First-principles data

According to DFT (r2SCAN), Cu2GaBSe4 (I-4) has a main component V_zz of the EFG tensor at Ga of -1.14 ×10²¹ V/m², a quadrupole asymmetry parameter for gallium of 0.00, an unsigned quadrupole coupling constant (QCC) of Ga of 4.72 MHz, a position of the highest-frequency peak in the gallium NQR spectrum of 2.36 MHz, a main component V_zz of the EFG tensor at B of 0.00 ×10²¹ V/m² and a main component V_zz of the EFG tensor at Se of -20.6 ×10²¹ V/m².

At the DFT (r2SCAN) level, Y2Rh3Au (R-3m) shows a σ_abs/V for a small spherical nanoparticle in water at λ = 400–700 nm of 14 μm²/μm³ and a σ_abs/V for a small spherical nanoparticle in water at λ = 700–1350 nm of 4.2 μm²/μm³.